Computed values

At the rev-vdW-DF2 level, the reaction Al(C2H5)3* → Al(C2H5)2* + C2H5* on Al-terminated Al3Ta(110) precovered with 17.9 Ta per nm² (1.4 nm² cell) (remark: this method missed its lab check on clean surfaces' barriers; an adsorbed state may be short-lived; it may split as it lands; no saddle, as the path falls straight to the products; the top lies below the separated reactants or products) shows a proposed-path barrier height above the adsorbed initial state of -0.02 eV.
According to r2SCAN+rVV10//rev-vdW-DF2, the surface reaction Al(CH3CH(CH2)CH3)(Cp)(ads) → Al(Cp)(ads) + CH3CH(CH2)CH3(ads) on RuAl(110) with Al/Ru termination (remark: the same calculation in rev-vdW-DF2 missed its lab check; an adsorbate's ring lies on the surface, and has nearly left its metal; the barrier may be far too high, as the top wasn't joined to the reactant; no saddle, as the path falls straight to the products; the slab's lower magnetic state isn't used) has a proposed-path barrier height above the adsorbed initial state of 0.77 eV.